| crystal | system | method | remark | ⁷¹Ga C_Q [MHz] |
|---|---|---|---|---|
| amorphous InGaZnO4 of low density (5.53 g/cm³) | Ga atom (bonded to 5 O; to 4 O without the defect; 2.38 Å from the defect) at interstitial H (charge -1; as a hydroxyl; nearest metals Ga at 2.4 Å, In at 2.8 Å, In at 2.8 Å, Ga at 2.9 Å and Zn at 2.9 Å) | HSE06 on r2SCAN geometries | such values missed their lab check; a learned potential made the glass; it may ionize in a larger cell; metals trap two of the electrons, and in HSE06 such forms are almost never as stable as charge +1; includes a lasting rearrangement of the glass | 21.8 |